Li6ZnO4 [P42/nmc], (001) in-plane biaxial strain of +1% by PBE => a-axis lattice constant 6.635 Å, length of lattice vector c 4.657 Å, density 2.771 g/cm^3, mean nearest-neighbour distance 1.951 Å, smallest first-neighbour distance of oxygen 1.922 Å, longest center-to-vertex distance in the O coordination polyhedron 2.132 Å
TiTa [Cmmm] by EAM (force field) => lowest zone-center optical phonon frequency (negative if imaginary) 73.65 cm^-1
AgSbBr4, freestanding sheet by LDA (remark: doubtful) => hole eff. mass (directional harmonic avg.) 0.953 m0
SrMnS3 [P63mc] by MACE-MPA-0 (machine-learned potential) => ΔE_f -1.11 eV/atom